1. CuIn2Co2 [No. 160], lattice fixed to that of Co2Ag2Cu: PBEsol mean density of states in a window of roughly ±0.2 eV centred on E_F 1.051 states/eV per atom, spin polarization P close to the Fermi level -59.42 %, largest atomic spin magnetic moment 1.379 μB
2. UB12 [Fm-3m]: HSE06 E_f -0.3 eV atom⁻¹; vs experiment: formation enthalpy -433.2 kJ/mol (298 K)
3. RhV5Si2 [No. 115]: LDA (remark: doubtful: it includes the strain energy of another functional's geometry) E_f -0.6 eV atom⁻¹
4. Cs6O2ClBr [Cmmm], on the lattice of Rb6O2ClBr: PBEsol Debye temperature from elastic constants 122.7 K